DFT results

α-cristobalite SiO2(101) with 4.9 F per nm², etch step (*O)2SiF2 + HF(g) + NH3(g) → (*O)SiF3 + *OH + NH3(g) (HF breaking the Si-O back bond, with NH3 as the proton's relay; once the site has reacted with 1 HF), 1.63 nm² cell / r²SCAN+rVV10 / highest occupied level of the slab (before the step, relative to vacuum): -9.26 eV / lowest unoccupied level of the slab (before the step, relative to vacuum): -2.27 eV / highest occupied level of the slab (after the step, with any gaseous product gone, relative to vacuum): -8.97 eV / lowest unoccupied level of the slab (after the step, with any gaseous product gone, relative to vacuum): -2.22 eV
Si(111) surface with each topmost Si atom bonded to one H atom, etch step (*Si)Si(OH)3 + H2O2(g) → *Si(OH) + Si(OH)4(g) (H2O2 breaking the last Si-Si back bond; once the site has reacted with 2 H2O), 1.15 nm² slab model / r²SCAN+rVV10 (remark: its k-points omit Γ, so the gap may be too wide) / highest occupied level of the slab (before the step, relative to vacuum): -4.87 eV / lowest unoccupied level of the slab (before the step, relative to vacuum): -3.36 eV